First-principles data

Formula  Space group  System  Method  Theoretical band gap [eV]
ReMoTe₄  -  two-dimensional crystal  r2SCAN+SOC  0.00
cubic NaLaHf₂O₆  Fm3̄m  -  PBE  2.70
monoclinic NbTi₃O₈  P2/m  -  rSCAN  0.00
HgBeS2  P63mc  -  r2SCAN+D3(BJ)  1.25